{"formula": "cadmium niobate", "sg": "#12", "xc": "r2SCAN meta-GGA", "mean bond length at the Nb site for 4-fold coordination [Å]": 1.870}
{"formula": "NbVW2Si2C6", "sg": "#8", "xc": "r2SCAN meta-GGA", "mean bond length at the Nb site for 4-fold coordination [Å]": 2.071, "mean bond length at the V site for 4-fold coordination [Å]": 1.940}